DFT results

formula  symmetry  system  experiment  theory  E_vac − E_VBM [eV]
Cu2Al2Se3S  C2  (110) face, top layer Se, then Al and Se, from the bulk band edges  -  DFT-r2SCAN  5.61
cinnabar HgTe  -  (11-20) face, top layer Te, then 2 Hg (out of 3 Hg) and Te, from the bulk band edges  HgTe (F-43m): ionisation energy 5.5 eV (photoelectric threshold)  r2SCAN+rVV10  5.16